Crystal & System & Functional & Remark & Closest B(ads)–Ir(surf) contact [angstrom] & Closest H(ads)–Ir(surf) contact [angstrom] & max. B-H bond length (adsorbate) [angstrom] \\
\hline
BH2 on F/Ir(211) at an F precoverage of 14.6 atoms/nm² & surface cell area 1.09 nm² & rev-vdW-DF2 & the layer rearranges into a higher form than its reference, and a lower one may exist; the layer has a lower arrangement that the search missed & 2.12 & 1.67 & 1.49 \\